Calculated properties

v2-sregTM gives CoIr2PdGe4 (Pm) a near-Fermi-level density of states (DOS, window half-width ≈ 0.4 eV) of 0.382 states/eV per atom.
SCAN gives Zr2PtCo3Ge4 (P-4m2) a near-Fermi-level density of states (DOS, window half-width ≈ 0.4 eV) of 0.474 states/eV per atom.